Computed values

We ran r²SCAN on CaMg3 (P63/mmc) and found that its energy of formation is -0.04 eV per atom.

When scheelite ErVO4(001) surface (d_slab = 8.3 Å) is calculated with PBEsol, the mean distance to the nearest neighbour is 1.808 Å, the distance between the film's outermost nuclei is 7.276 Å and the shortest distance between two atoms is 1.690 Å.

We ran TM on a La-for-Sc substitution (La(Sc)) in Sc3O (R-3c, no. 167) (1/24 substitution) and found that its density of states within about 0.4 eV of the Fermi level is 1.087 states/eV per atom.

We ran r²SCAN+D3(BJ) on a Ru-for-W substitution (Ru(W)) in D019 WIr3 (1/6 substitution) and found that its density of states within about 0.4 eV of the Fermi level is 0.661 states/eV per atom.

When a Ga-for-In substitution (Ga(In)) in Ti2In (Cmcm, no. 63) (1/12 substitution) is calculated with HSE06, the density of states within about 0.4 eV of the Fermi level is 0.597 states/eV per atom.

We ran HISS on Pb3SnSe4(100) surface (I4/mmm, no. 139) (d_slab = 12.1 Å) and found that its calculated smallest direct gap is 1.378 eV.

We ran HSE06 on ordered Cd0.4Zn0.6Te0.2S0.2Se0.6 (Pm, no. 6) and found that its calculated band gap is 1.47 eV.

We ran TASK on a Si-for-N substitution (Si(N)) (site 3 of 4) in Sr2NbN3 (C2/c, no. 15) (1/12 substitution) and found that its net spin moment of the cell is 1.004 μB and its largest spin moment on one atom is 0.243 μB.

When Pu2Zn3Pd (R-3m, no. 166) is calculated with HSE06 (remark: not the ground state), the net moment is 1.80 μB per atom.

We ran HSE06 on Ca2CdO3(10-10) surface (P-3m1, no. 164) (d_slab = 8.8 Å) and found that its calculated band gap is 1.75 eV.

We ran r²SCAN-L on Sc2NiGa(110) surface (P4/mmm, no. 123) (d_slab = 6.8 Å) and found that its work function is 3.77 eV.

We ran HSE06 on Ba2NiP(11-20) surface (R3m, no. 160) (d_slab = 6.1 Å) and found that its calculated band gap is 0.00 eV.

We ran r²SCAN on a Co-for-Ge substitution (Co(Ge)) in GeSe2 (I-42d, no. 122) (1/10 substitution) and found that its lattice constant a is 5.929 Å, its lattice constant c is 9.467 Å, its mean distance from the doped site to its 4 nearest neighbours is 2.276 Å and its change in volume per atom is -1.689 %.

We ran LDA on Ca4Ni3Bi8 (P-4m2) and found that its density of states within about 0.4 eV of the Fermi level is 0.687 states/eV per atom.

When an As-for-O substitution (As(O)) (4-fold site) in Ca2SnO4 (Pbam, no. 55) (1/16 substitution) is calculated with HSE06, the lattice constant a is 5.848 Å, the lattice constant b is 10.09 Å, the lattice constant c is 3.288 Å, the mean distance from the doped site to its 4 nearest neighbours is 2.659 Å and the change in volume per atom is 6.518 %.

When Sr3RhN3(0001) surface (P6_3/m, no. 176) (d_slab = 5.3 Å) is calculated with r²SCAN+SOC, the surface energy is 0.74 J/m².